Simulation summary

GGA-PBEsol gives ordered Si₀.₁₂₅Ge₀.₈₇₅ [P-4m2, tetragonal] (under uniaxial strain of +3% in the [001] direction, other dimensions fixed) an E(ε) − E(0) of 7.390 meV/atom and a stress along the uniaxial loading direction (positive for tension) of 3.322 GPa. PET-OMat-S+D3(BJ) (machine-learned potential) predicts that beta-quartz SiO₂ (-1.6% strain applied along the [0001] axis) has an E(ε) − E(0) of 1.091 meV/atom and a stress along the uniaxial loading direction (positive for tension) of -1.549 GPa. PET-MAD-S 1.6 (machine-learned potential) predicts that Cd2SnSe3S [Cm] (+3.6% uniaxial strain along [001]) has an E(ε) − E(0) of 4.498 meV/atom and a stress along the uniaxial loading direction (positive for tension) of 1.424 GPa. r2SCAN meta-GGA predicts that Ba₃Cu₆SiGe₂ [C2/m, monoclinic] (+2.25% (001) biaxial strain, out-of-plane dimension fixed) (remark: doubtful) has an E(ε) − E(0) of 12.81 meV/atom. GGA-PBEsol gives Zn₇Cu [Fmmm, orthorhombic] (-4.5% (010) biaxial strain, out-of-plane dimension fixed) an E(ε) − E(0) of 43.35 meV/atom and a ⟨σ_∥⟩ (tension positive) of -13.07 GPa. r2SCAN meta-GGA predicts that Al₂B₃P₄As [R3m, rhombohedral] (-3% (0001) biaxial strain, out-of-plane dimension fixed) has an E(ε) − E(0) of 26.22 meV/atom and a ⟨σ_∥⟩ (tension positive) of -9.563 GPa. PET-OMat-S (machine-learned potential) predicts that In₅GaAs₂Sb₄ [Cm, monoclinic] (under biaxial strain of +1% in the (010) plane) has an E(ε) − E(0) of 1.678 meV/atom and a ⟨σ_∥⟩ (tension positive) of 0.801 GPa. PET-OMAD-S (machine-learned potential) predicts that Mo4Ru6CoNi [Cm] (+1.5% uniaxial strain along [001], other dimensions held) has an E(ε) − E(0) of 3.669 meV/atom and a stress along the uniaxial loading direction (positive for tension) of 5.806 GPa.